Computed values

According to PBEsol on r2SCAN geometries, Li impurity in cubic zirconium mononitride (Fm-3m) (chemical-potential range limited by precipitation of the pure elements or by vacancies forming spontaneously, without other compounds as competing phases) (remark: the same calculation in r2SCAN missed its lab check) has an equilibrium Ea for Zr-vacancy-assisted diffusion from the ground-state site, Zr-rich of 6.46 eV and an equilibrium activation energy for diffusion by the Zr vacancy mechanism, relative to its most stable site (N-rich limit) of 3.49 eV.
According to r2SCAN meta-GGA, Co impurity in hexagonal zirconium diboride (P6/mmm) (chemical-potential range limited by precipitation of the pure elements or by vacancies forming spontaneously, without other compounds as competing phases) (remark: this method missed its lab check; may not be converged with the cell's size; this route is in doubt) has an equilibrium Ea for Zr-vacancy-assisted diffusion from the ground-state site, Zr-rich of 12.77 eV and an equilibrium activation energy for diffusion by the Zr vacancy mechanism, relative to its most stable site (B-rich limit) of 6.36 eV.